Calculated properties

| compound | system | method | remark | shortest Ti–N bond length [angstrom] | largest bond length d(Ti–N) [angstrom] | substrate–adsorbate bond distance d(Ti–Si) [angstrom] |
|---|---|---|---|---|---|---|
| bare TiN(100) surface | surface Ti atom (bonded to 5 N, and to Si of the adsorbate; level with the adsorbate-free surface's top heavy atom) beside the adsorbed product of the step Si2H6 → SiH3* + SiH3*, at a coverage of 0.86/nm² | r²SCAN+rVV10 | the product may have lower forms | 2.03 | 2.23 | 2.65 |